Within r2SCAN+rVV10, tetragonal Sr₈P₅F (space group I4̄, tetragonal) (remark: no self-trapped carrier was found) is found to have a self-trapping energy of the hole polaron of 0.00 eV.
Within r2SCAN+rVV10, a neutral Te vacancy in Ag2Te2Se (space group R-3m) (Te-rich) is found to have an energy of formation of 0.8 eV.
The (11-20) surface of InAsO3 (space group R3m) was studied in band alignment in G0W0 (on r2SCAN's bands) (remark: a learned potential puts a cut that couldn't be used 0.08 J/m² lower), where its IP (G0W0, most stable surface) equals 9.16 eV and its E_vac − E_CBM (G0W0, most stable face) equals 3.95 eV.
Within an estimate of Ce³⁺'s light (r2SCAN+U ΔSCF and a learned potential's force constants), TlLaP2S6 (space group P21/c) is found to have an estimated Ce³⁺ Stokes shift of 0.21 eV and an estimated bandwidth of each component of the Ce³⁺ emission doublet at 300 K of 179 meV.
triclinic V₂SiO₅ (space group P1̄, triclinic) was studied in HSE, where its computed band gap equals 3.0 eV.
triclinic Ca₈La₈MnFe₈Sn₇O₄₈ (space group P1, triclinic) was studied in r2SCAN+U, where its maximum atomic magnetic moment μ_max equals 4.01 μB, its volume magnetization μ0M equals 0.00 T and its energy change from FM to the most stable non-FM ordering equals -13 meV per magnetic atom.
Within r2SCAN+rVV10, with faces that a learned potential relaxed and DFT didn't, monoclinic La₃Ru₂Ge₄ (space group C2/m, monoclinic) is found to have a nanoparticle formation energy ΔEf at a size of 5 nm, using slab models relaxed only with a machine-learned interatomic potential of -0.561 eV atom⁻¹.
Within r2SCAN+rVV10, rhombohedral K₂PbCr₂O₈ (space group R3̄m, rhombohedral) (remark: or more) is found to have a heaviest principal electron mass of 50 m_0.
monoclinic Zn₃Al₂Te₆ (space group C2, monoclinic) was studied in HSE, where its net spin moment equals 0.0 μB/atom.
rhombohedral Sr₃Al₂O₆ (space group R3c, rhombohedral) was studied in r²SCAN, where its shear modulus G equals 47 GPa and its elastic modulus equals 123 GPa.
The (001) surface of Ge5Te4Se (space group I4/mmm) was studied in r2SCAN+rVV10 (remark: perhaps lowered by a distortion), where its surface formation energy equals 0.3 J m⁻².
Within r2SCAN+rVV10, MgZr2 (space group R-3m) is found to have a bulk modulus of 73 GPa.